DFT results

crystal & case & method & result \\
\hline
P42/nmc tetragonal ZrO$_{2}$, Cd on 3.12% of cation sites, compensating O vacancies on 1.56% of O sites & cell and ions relaxed to zero stress, single Zr$_{31}$CdO$_{63}$ SQS cell & r2SCAN+rVV10 & mean Born charge of cadmium 2.57 e; mean Born charge of zirconium 5.43 e; mean Born charge of oxygen -2.71 e \\
tetragonal (P42/nmc) Hf0.5Zr0.5O2 with Cd on 3.12% of the cation sites and compensating vacancies on 1.56% of the O sites & stress-free, one quasi-random Zr16Hf15CdO63 cell & r2SCAN+rVV10 & mean Born charge of cadmium 2.55 e; mean Born charge of hafnium 5.28 e; mean Born charge of zirconium 5.40 e; mean Born charge of oxygen -2.67 e \\